crystal; system; method; remark; ¹⁷O quadrupolar coupling constant C_Q [MHz]; asymmetry ηQ of the quadrupole coupling tensor
amorphous InGaZnO4 quenched at 3 K/ps; O atom (bonded to 1 In and 2 Ga at 1.84 to 2.20 Å), undefected host, quenched structure no. 2; r²SCAN; "such values missed their lab check; a learned potential made the glass"; 4.67; 0.52